Computed values

formula  space group  method  formation energy [eV per atom]
Sc3SbO  Pm-3m  r2SCAN+rVV10  -1.6
NaLa5Mg4W4O24  Cm  HSE06 hybrid DFT  -2.9